Simulation summary

low-density amorphous InGaZnO4 (4.75 g/cm³), In atom (bonded to 5 O; to 6 O without the defect; 2.42 Å from the defect) at an O vacancy (charge 0; the missing O was bonded to 2 In and 1 Ga; nearest metals Ga at 1.9 Å, In at 1.9 Å, In at 2.4 Å, Zn at 3.3 Å and Zn at 3.4 Å) by r2SCAN (remark: not checked against measurements; a learned potential made the glass; the structure isn't a minimum in HSE06; with the core hole its sign may differ) → initial-state In 1s binding-energy shift (relative to its element's mean in the defect-free film) 0.66 eV, initial-state In 1s binding-energy shift (relative to the same atom without the defect) 0.71 eV